Computed values

Sr6La2Al4O15 in #5 was studied in HSE06, where its theoretical band gap Eg equals 5.49 eV.

MgInGaTe2Se2 in #1 was studied in r²SCAN+rVV10, where its magnetization M equals 0.00 μ_B/atom.

TbNiC2 in #38 was studied in r2SCAN, where its elastic shear modulus equals 105 GPa and its Young modulus equals 262 GPa.

Within r²SCANh, BaGa2O4 in Cm is found to have an E_form of -2.46 eV per atom.

Within r2SCAN, Sc3ZnB4 in Pmmm (spin-orbit: if heavy) is found to have a r2SCAN electron-phonon resistivity at 300 K in the lowest-resistivity direction, including any SOC correction of 16.25 uOhm cm, a r2SCAN electrical resistivity anisotropy ratio (max/min, including any SOC correction) of 3.78, a phonon contribution to the resistivity at 77 K from Ziman's formula with the r2SCAN functional and any spin-orbit coupling (SOC) correction of 2.05 uOhm cm, a temperature coefficient of the phonon-limited resistivity at 300 K of 0.452 % per K, an electron Drude lifetime τD at T = 300 K from r2SCAN, with spin–orbit correction if any of 13.6 fs and a Drude plasma frequency from r2SCAN, SOC-corrected where applicable of 4.05 eV.

Within r²SCAN+U, Tl2Mo4O13 in #159 is found to have an E_form of -1.79 eV per atom.

Within r²SCAN+rVV10, the (1 0 1) Zn2NI surface in #61 is found to have an E_surf of 0.69 J/m2.

Within r²SCAN+rVV10, Bi3O4F2 in #136 is found to have a volume of 17.0 Å^3/atom.

Sr5Sb2O2 in Ima2 was studied in G₀W₀@r²SCAN (with r²SCAN's spin-orbit coupling added), where its theoretical lowest direct G₀W₀ quasiparticle gap including SOC equals 2.43 eV and its theoretical energy difference between the lowest direct and fundamental quasiparticle gaps (G₀W₀ including spin–orbit coupling) equals 0.07 eV.

Within r²SCAN+U, Ba3Ti3O8 in #2 is found to have a volume of 14.2 Å^3/atom.

Within r²SCAN+U, Ba4NiO5 in #71 is found to have a volume of 18.4 Å^3/atom.

K2CuVSe2S2 in #43 was studied in r2SCAN, where its magnetization M equals 0.00 μ_B/atom.

ordered K0.75Li0.25Si in #14 (temperature: 300) was studied in Boltzmann equation in r²SCAN, where its mean fractional phonon linewidth at T = 300 K from r²SCAN Boltzmann transport calculations equals 9.60 %.

Si17C18 in #146 was studied in r2SCAN, where its electronic contribution to the dielectric constant equals 6.66, its min. optical phonon freq. (Γ point) equals 172 1/cm, its wavenumber of the highest vibrational mode at the Brillouin zone center with TO–LO splitting equals 981 1/cm and its average frequency of the IR-active modes equals 805 1/cm.

LiHf3N4 in #221 was studied in r2SCAN, where its volume equals 11.0 Å^3/atom.

Within r2SCAN, the (01-11) Si4C4O surface in #164 (remark: may be polar) is found to have an E_surf of 2.74 J/m2.

Tl2Sn2TeS4 in #15 was studied in r2SCAN, where its ε∞ (r2SCAN) equals 8.13.

Within r²SCAN+rVV10, the (0 0 1) SmHgW2O8 surface in #2 is found to have an E_surf of 0.61 J/m2.

Within r2SCAN, SrHfS2 in #194 is found to have a magnetization M of 0.00 μ_B/atom.

the (0 1 0) CsGaHf2O6 surface in #71 was studied in r2SCAN, where its IP equals 3.63 eV.

Within r²SCAN+U with independent particles and r²SCAN+U's gap, at 589 nm, CaYCrTcO6 in #4 is found to have a refractive-index anisotropy Δn at 589 nm (when below the direct energy gap) of 0.074 and an index of refraction at λ = 589 nm (if hν is below the direct bandgap) of 2.62.

The (110) surface of SrCl2F4 in Fddd was studied in r2SCAN, where its IP equals 7.60 eV.

Within r2SCAN, Lu4Ti3O12 in P1 is found to have a volume of 11.8 Å^3/atom.

Within r2SCAN, the (1 0 0) brownmillerite Sr2Fe2O5 surface in #46 is found to have an E_surf of 1.28 J/m2.

the (0001) Ca3Bi2Te6 surface in #166 was studied in r²SCAN+rVV10, where its E_surf equals 0.15 J/m2.

Within r2SCAN, the (11-26) surface of MgAl2SiO6 in R3 is found to have an E_surf of 1.75 J/m2.

V4CAs3 in P63/mmc (spin-orbit: if heavy) was studied in r²SCAN with the coupling to phonons, where its Sommerfeld coefficient γ (r2SCAN, SOC-corrected where applicable) equals 10.29 mJ/(mol K²).

Within r2SCAN, ZrSi2 in #137 is found to have an electrical resistivity of a square nanowire 8 nm wide at 300 K (r2SCAN) of 37.3 uOhm cm.

Within r2SCAN, La4Ir2Sn3Ge2 in #12 is found to have a magnetization M of 0.00 μ_B/atom.

Mg4Pt4GeSb3 in #215 was studied in r²SCAN+rVV10, where its volumetric mass density equals 9.10 g/cm^3, its ΔE vs. competing phases equals 26 meV/atom, its crystal binding energy relative to isolated atoms equals 4.39 eV per atom and its DOS at the Fermi level equals 0.33 per eV per atom.

Cs5GeSbAs2 in Pnma was studied in HSE06, where its E_form equals -0.45 eV per atom.

Within r2SCAN, ordered CdSe0.25S0.75 in #215 is found to have a volume of 26.2 Å^3/atom.